Simulation summary

IrO2 (P42/mnm), Ag substitutional on O, chemical-potential range limited by precipitation of the pure elements or by vacancies forming spontaneously, without other compounds as competing phases / optB86b-vdW on r2SCAN geometries (remark: not checked against measurements) / defect formation energy of dissolved Ag, Ir-rich chemical potentials, bulk Ag reference 5.35 eV / defect formation energy of dissolved Ag, O-rich chemical potentials, bulk Ag reference 6.77 eV
TiSi2 (Cmcm), Mo substitutional on Si, most stable of the symmetry-inequivalent sites, chemical-potential limits from the pure elements or the onset of spontaneous vacancies, other compounds neglected / PBEsol on r2SCAN geometries (remark: not checked against measurements) / defect formation energy of dissolved Mo, Ti-rich chemical potentials, bulk Mo reference 0.54 eV / defect formation energy of dissolved Mo, Si-rich chemical potentials, bulk Mo reference 1.55 eV
TiB2 (P6/mmm), Rh substitutional on B, chemical-potential range limited by precipitation of the pure elements or by vacancies forming spontaneously, without other compounds as competing phases / PBEsol on r2SCAN geometries (remark: not checked against measurements; may not be converged with the cell's size) / defect formation energy of dissolved Rh, Ti-rich chemical potentials, bulk Rh reference 4.31 eV / defect formation energy of dissolved Rh, B-rich chemical potentials, bulk Rh reference 6.00 eV
Mo2C (Pbcn), Sn substitutional on C, chemical-potential range limited by precipitation of the pure elements or by vacancies forming spontaneously, without other compounds as competing phases / optB86b-vdW on r2SCAN geometries (remark: not checked against measurements) / defect formation energy of dissolved Sn, Mo-rich chemical potentials, bulk Sn reference 6.77 eV / defect formation energy of dissolved Sn, C-rich chemical potentials, bulk Sn reference 7.33 eV